First-principles data

At the r2SCAN+U+rVV10 level, TlFe2Br8 in C2/m shows an electron band mass of 5.80 mₑ.

According to r2SCAN+U+rVV10, K2VCl4F2 in C2/m has an electron band mass of 17.00 mₑ.

At the r2SCAN+rVV10 level, Sc2Te3 in R-3c shows an electron band mass of 0.99 mₑ.

At the r2SCAN+U+rVV10 level, Cs2VCl6 in I4/mmm shows an electron band mass of 3.20 mₑ.